Calculated properties

crystal; case; theory; mean Born effective charge of Na [e]; mean Born effective charge of Zr [e]; mean Born effective charge of O [e]
t-ZrO2:Na (P42/nmc) with 6.25% Na on the cation sublattice and 4.69% charge-compensating V_O on the O sublattice; no applied stress, one SQS realization with cell contents Zr30Na2O61; r²SCAN+rVV10; 1.12; 5.36; -2.67